At the r2SCAN+rVV10 level, the reaction Sc-O + H2O → Sc-OH + H-O of one molecule with one Sc-O bond in non-crystalline Sc2O3 (at one 2.31 Å bond picked as typical, with the attacked Sc bonded to 7 O, and the leaving O to 4 Sc at angles of 90°, 100° and 132° to the bond, with the molecule beside it, before it reacts) (remark: a learned potential made the glass; other bonds change too) shows a Sc–O distance for the scissile bond (attacked to departing atom) of 2.34 angstrom, a separation between the Sc under attack and the incoming molecule's O of 3.27 angstrom, a distance between the O of the molecule and the transferred H of 1.09 angstrom and an O(leaving)–H(transferred) distance of 3.28 angstrom.